{"formula": "amorphous In2O3", "case": "O atom (of a hydroxyl; neighbours In at 2.12 Å (which has 5 O), In at 2.19 Å (6 O); H at 0.988 Å; 0.99 Å from the defect) at interstitial H (charge +1; as a hydroxyl; nearest metals In at 2.5 Å, In at 2.6 Å, In at 2.7 Å, In at 2.8 Å and In at 3.0 Å)", "xc": "HSE06 ΔSCF on r2SCAN geometries", "remark": "a learned potential made the glass; without the cell's charged background, about 0.2 eV higher per unit of positive charge", "O 1s core-level shift (CLS) from the mean O binding energy in the pristine film [eV]": 1.36}
{"formula": "amorphous 1:1:4 indium-gallium-zinc oxide", "case": "O atom (neighbours Zn at 1.96 Å (which has 4 O), Zn at 1.99 Å (3 O), In at 2.11 Å (5 O), In at 2.46 Å (6 O); 3.05 Å from the defect) at interstitial H (charge -1; as H on metal; nearest metals Zn at 1.6 Å, Zn at 1.7 Å, Ga at 3.0 Å, Ga at 3.1 Å and Zn at 3.6 Å)", "xc": "LAK ΔSCF on r2SCAN geometries", "remark": "not checked against measurements; a learned potential made the glass; usually not the lowest form at this charge; without the cell's charged background, about 0.2 eV higher per unit of positive charge", "O 1s core-level shift (CLS) from the mean O binding energy in the pristine film [eV]": -0.28}
{"formula": "a-GaZnO (Ga:Zn = 1:5)", "case": "O atom (neighbours Zn at 1.87 Å (which has 4 O), Ga at 1.87 Å (3 O), Zn at 1.91 Å (4 O); 2.42 Å from the defect) at an O vacancy (charge 0; the missing O was bonded to 1 Ga and 3 Zn; nearest metals Ga at 1.5 Å, Zn at 1.6 Å, Zn at 2.7 Å, Zn at 2.8 Å and Zn at 3.1 Å)", "xc": "HSE06 ΔSCF on r2SCAN geometries", "remark": "not checked against measurements; a learned potential made the glass", "O 1s core-level shift (CLS) from the mean O binding energy in the pristine film [eV]": -0.34}
{"formula": "beta-Ga2O3", "sg": "C2/m", "case": "zirconium–oxygen complex (Zr_Ga–O_i), charge -1, on the Ga site with 6 O at 1.94 to 2.07 Å, atom: O with 2 Ga at 1.91 to 1.92 Å, 1 Zr at 2.04 Å and 4 O at 2.29 to 2.46 Å, part of the defect", "xc": "r2SCAN ΔSCF", "remark": "such values missed their lab check", "O 1s core-level binding energy shift relative to the average over O sites in the perfect crystal [eV]": -2.22, "O 1s initial-state CLS vs. site-averaged O in the defect-free host [eV]": -2.07, "screening contribution to the O 1s binding-energy shift vs. the oxygen site average in the pristine crystal [eV]": -0.15}
{"formula": "bare Pt(111)", "case": "O atom (in Cl3MoO; bonded to Mo) of the adsorbed product of the step MoOCl4 → MoOCl3* + Cl*, coverage 0.94 per nm²", "xc": "RPBE ΔSCF on r2SCAN+rVV10 geometries", "remark": "not checked against measurements; the program warned about the relaxation's electronic state; the product may have lower forms", "ΔBE(O 1s) vs. O bonded to Mo in MoOCl4(g) (adsorbate-free surface work function Φ added) [eV]": -3.21}
{"formula": "bare Ru(0001)", "case": "O atom (bonded to C and Si) of intact adsorbed (3-aminopropyl)triethoxysilane, coverage 0.63 per nm²", "xc": "r2SCAN ΔSCF on r2SCAN+rVV10 geometries", "remark": "not checked against measurements; the hole is probably overscreened in this small cell; a charge-transfer final state, so the main line may lie higher", "core-level O 1s binding-energy shift (relative to O bonded to C and Si in gaseous APTES, after adding the adsorbate-free surface's work function) [eV]": 1.09, "final-state (screening) part of the O 1s shift (relative to O bonded to C and Si in gaseous APTES, after adding the adsorbate-free surface's work function) [eV]": -1.46}
{"formula": "amorphous In-Zn oxide (In:Zn = 5:1)", "case": "O atom (of a hydroxyl; neighbours In at 2.22 Å (which has 5 O), In at 2.26 Å (5 O), In at 2.27 Å (6 O); H at 1.002 Å; 1.0 Å from the defect) at interstitial H (charge +1; as a hydroxyl; nearest metals In at 2.5 Å, In at 2.6 Å, In at 2.7 Å, In at 2.8 Å and Zn at 2.9 Å)", "xc": "LAK ΔSCF on r2SCAN geometries", "remark": "a learned potential made the glass; without the cell's charged background, about 0.2 eV higher per unit of positive charge", "O 1s core-level shift (CLS) from the mean O binding energy in the pristine film [eV]": 1.47}
{"formula": "a-GaZnO (Ga:Zn = 1:2)", "case": "O atom (neighbours Ga at 1.88 Å (which has 4 O), Zn at 1.90 Å (3 O), Zn at 1.94 Å (4 O), Zn at 2.31 Å (5 O); 2.48 Å from the defect) at an O vacancy holding one H (charge +1; as H on metal; the missing O was bonded to 1 Ga and 2 Zn; nearest metals Ga at 1.7 Å, Zn at 2.0 Å, Zn at 2.1 Å, Ga at 3.0 Å and Zn at 3.4 Å)", "xc": "r2SCAN ΔSCF", "remark": "not checked against measurements; a learned potential made the glass; without the cell's charged background, about 0.2 eV higher per unit of positive charge", "O 1s core-level shift (CLS) from the mean O binding energy in the pristine film [eV]": 0.32}
{"formula": "InGaZnO4 in a low-density amorphous state at 5.53 g/cm³", "case": "O atom (of a hydroxyl; neighbours In at 2.18 Å (which has 6 O), In at 2.25 Å (6 O); H at 0.967 Å; 0.97 Å from the defect) at interstitial H (charge +1; as a hydroxyl; nearest metals In at 2.7 Å, In at 2.8 Å, In at 3.0 Å, Ga at 3.2 Å and Ga at 3.3 Å)", "xc": "r2SCAN ΔSCF", "remark": "a learned potential made the glass; includes a lasting rearrangement of the glass; without the cell's charged background, about 0.2 eV higher per unit of positive charge", "O 1s core-level shift (CLS) from the mean O binding energy in the pristine film [eV]": 0.89}
{"formula": "a-GaZnO (Ga:Zn = 5:1)", "case": "O atom (neighbours Ga at 1.86 Å (which has 4 O), Ga at 1.89 Å (3 O), Ga at 2.15 Å (5 O); 3.18 Å from the defect) at an O vacancy holding one H (charge -1; as H on metal; the missing O was bonded to 3 Ga and 1 Zn; nearest metals Ga at 1.6 Å, Ga at 1.7 Å, Ga at 2.3 Å, Zn at 2.6 Å and Ga at 3.4 Å)", "xc": "LAK ΔSCF on r2SCAN geometries", "remark": "not checked against measurements; a learned potential made the glass; metals trap two of the electrons; without the cell's charged background, about 0.2 eV higher per unit of positive charge", "O 1s core-level shift (CLS) from the mean O binding energy in the pristine film [eV]": -0.91}
{"formula": "amorphous In-Ga-Zn oxide (In:Ga:Zn = 1:2:1)", "case": "O atom (of a hydroxyl; neighbours Ga at 1.95 Å (which has 5 O), Zn at 1.97 Å (4 O); H at 0.990 Å; 0.99 Å from the defect) at interstitial H (charge +1; as a hydroxyl; nearest metals Zn at 2.2 Å, Zn at 2.6 Å, Ga at 2.7 Å, Ga at 2.8 Å and In at 2.9 Å)", "xc": "HSE06 ΔSCF on r2SCAN geometries", "remark": "a learned potential made the glass; without the cell's charged background, about 0.2 eV higher per unit of positive charge", "O 1s core-level shift (CLS) from the mean O binding energy in the pristine film [eV]": 1.10}